- niobium(V) oxytriiodide (No. 5), substitutional Zr on the Nb site, on 1 of 6 sublattice sites: r²SCAN+rVV10 unit-cell parameter a 14.69 angstrom, b 3.868 angstrom, c 12.74 angstrom, mean dopant–neighbour distance over the 2 closest atoms 2.031 angstrom, relative change in volume per atom 0.407 %